Formula & Functional & Remark & N-Si distance in the transition state (breaking bond) [Å] & Magnitude of the transition state's imaginary frequency (rigid slab) [cm-1] & Net Bader charge on the adsorbate in the transition state [e] & Zero-point correction to the forward barrier [eV] \\
\hline
the reaction SiCl2N(CH3)2* → N(CH3)2* + SiCl2* on Si-terminated TaSi2(10-12) & rev-vdW-DF2 & the barrier may be far too high, as the path may not begin at the reactant's lowest pose & 2.78 & 126 & -0.97 & -0.06 \\